First-principles data

Calculations on cleavage along the (101) plane of HfO2 (P2_1/c) (baddeleyite polymorph, lattice parameters a < b < c, monoclinic angle 100°, split between atomic planes spaced by 1.10 Å to give two oxygen-terminated surfaces) with r2SCAN (remark: on a k-mesh that may miss the band edges) yield a theoretical band gap at a rigid opening of 0.15 Å of 4.60 eV, a theoretical band gap at a rigid opening of 0.3 Å of 4.54 eV, a theoretical band gap at a rigid opening of 0.45 Å of 4.50 eV, a theoretical band gap at a rigid opening of 0.51 Å of 4.48 eV, a theoretical band gap at a rigid opening of 0.6 Å of 4.46 eV and a theoretical band gap at a rigid opening of 0.8 Å of 4.39 eV.